Calculated properties

Task: estimate the r2SCAN result for Ge on Si's site next to Mg on Si's site in beta-Si3N4 (P63/m) (remark: Ge_Si–Mg_Si(-2) is lower with its parts further apart).
Answer: binding energy (positive if they attract) (Ge_Si(0) + Mg_Si(-2) → Ge_Si–Mg_Si(-2)) -0.10 eV

Q: What does r2SCAN with HSE06 band edges give for Ca-site La (LaCa) in CaMg<sub>2</sub>N<sub>2</sub> (P-3m1) (remark: further charges may be stable)?
A: The unpaired electrons (charge +1) is 0.00 and the unpaired electrons (charge 0) is 1.

Task: estimate the r2SCAN+rVV10 result for a Ba<sub>2</sub>SiTe<sub>2</sub>Se<sub>2</sub>(011) slab (P2<sub>1</sub>/m) (terminated by BaTe over Se).
Answer: outer atoms move out from slab middle (Ba) -0.32 Å and outer atoms move out from slab middle (Te) 0.00 Å

Task: estimate the r2SCAN+U result for the (100) surface of CuNiF4 (P21/c) (ending in F over Cu, from the bulk band edges).
Answer: ionization energy 6.7 eV